{"formula": "orthorhombic RuRh3Al4", "sg": "Pmmm", "xc": "MS0", "density of states within about 0.4 eV of the Fermi level [states/eV per atom]": 0.168}